Simulation summary

PBEsol run on monoclinic Al₂AsBiH₂Rb₂ [Pm], -2.4% uniaxial strain along [010] (remark: doubtful) finished: hole mass (harmonic mean over directions) = 0.213 m_e
SCAN run on CdTaNO2 [P4mm] finished: hole mass (harmonic mean over directions) = 1.151 m_e
PBEsol run on rhombohedral Ca₂S₃Te₂Zn₃ [R3m] finished: hole mass (harmonic mean over directions) = 0.299 m_e
TASK run on triclinic HKP [P1], +3% uniaxial strain along [100] (remark: doubtful) finished: hole mass (harmonic mean over directions) = 2.403 m_e